Computed values

Formula & Case & Method & Result \\
\hline
germanium & P–vacancy defect pair ($\mathrm{P_{Ge}}$–$\mathrm{v_{Ge}}$), at the measured lattice, charge -3, atom: Ge with 5 Ge at 2.50 to 3.22 Å, 2.0 Å from the defect & r2SCAN meta-GGA & ground-state partial charge on germanium from Bader analysis 0.09 e; change in Ge Bader charge relative to the perfect crystal 0.09 e \\
Te-doped polar orthorhombic Hf$_{0.5}$Zr$_{0.5}$O$_2$ (Pca2₁) with Te on 6.25% of cation sites & unstressed, one Hf$_{15}$Zr$_{15}$Te$_2$O$_{64}$ SQS, uniform polarization inversion, polar → tetragonal → reversed polar & HSE06 on r²SCAN+rVV10 geometries & theoretical bandgap energy (at the transition state) 4.7 eV \\
single Cu atom on freestanding 1H-WS$_2$ monolayer with one S vacancy in the top S layer & in its adsorbed configuration, reached from the upper face & r²SCAN+rVV10 & Bader effective charge of Cu, positive for electron loss 0.08 e; Hirshfeld magnetic moment of Cu 0.13 μB; total magnetisation 1 μB; minimum Cu–W separation 2.58 angstrom \\
CH$_3$N(CH$_2$)CH$_2$C(CH$_3$)(O)O* → CH$_3$N(CH$_2$)CH$_2$* + CH$_3$C(O)O* on Cu(111) & - & RPBE//rev-vdW-DF2 & activation barrier relative to the adsorbed reactant 0.33 eV \\